Computed values

| compound | space group | system | functional | remark | WF [eV] |
|---|---|---|---|---|---|
| tetragonal CaBe2Ge2 | P4/nmm | (100) facet, thickness t = 8.1 Å | PBEsol+D3 | - | 4.04 |
| orthorhombic FeSb2 (iron diantimonide) | Pnnm | (010) facet, thickness t = 16.1 Å | r2SCAN meta-GGA | doubtful | 4.82 |
| monoclinic Co3PdGe4 | C2/m | (100) facet, thickness t = 11.6 Å | DFT (PBE) | - | 4.57 |
| orthorhombic WGeSi | Cmcm | (010) facet, thickness t = 16.1 Å | PW91 | - | 4.29 |